Simulation summary

formula, symmetry, system, theory, remark, result
CaScBiTe₂Se₂, P2/m, -, r2SCAN+SOC, doubtful: it includes the strain energy of another functional's geometry, E_form -1.24 eV per atom
ordered Sn₀.₃Ge₀.₄Si₀.₃, R3m, -, PET-OMat-S (machine-learned potential), without LO-TO splitting, highest phonon wavenumber at q = 0 (without LO–TO splitting) 361 cm-1
WAs, I41md, -, PBE, -, N(E) within ~0.2 eV of EF 0.625 states/eV per atom; Fermi-surface average of vF 4.117 10⁵ m/s
FeCoF₄, Cmmm, uniaxial strain ε = -0.8% along [010], HSE06, -, largest local magnetic moment (spin contribution) 3.731 Bohr magnetons
TaP, P-6m2, -0.75% biaxial strain in the (11-20) plane, PET-OMat-S (machine-learned potential), -, average volume per atom 15.8 Å³/atom
MoSi₃C₄, Cm, uniaxial strain ε = -1% along [001], PBE, -, energy relative to the unstrained structure 1.134 meV/atom; axial stress under uniaxial loading (tensile positive) -3.292 GPa
AlB2N3, Fmm2, -, optB88-vdW, doubtful, hole conductivity effective mass (directional harmonic mean) 1.129 m₀
MgReN2, P63/mmc, -, PET-MAD-S 1.6 (machine-learned potential), -, average volume per atom 9.5 Å³/atom
SrMn₂As₂, P3̄m1, -, PBEsol, not the ground state, ρ 5.876 g/cm³; mean distance to the closest neighbouring atom 2.506 Å; unit cell dimension a 3.948 Å; c lattice constant 7.271 Å; average nearest-neighbor distance at the 4-coordinate As site 2.397 Å
Cd2MnZnS4, Cm, -, PBE, -, magnetic moment per atom 0.62 μB per atom
ordered Mg₀.₂Zn₀.₈O, C2/m, -, PBEsol, doubtful, hole conductivity effective mass (directional harmonic mean) 0.861 m₀
PtNiGeSi, P2₁/m, -, r2SCAN, doubtful: it includes the strain energy of another functional's geometry, E_form -0.48 eV per atom